With r2SCAN+D3(BJ)-ATM, we obtain for a neutral Ge vacancy in SnGeO4 [Cmmm] (24-atom cell, from the pure elements) an E_form of 12.51 eV.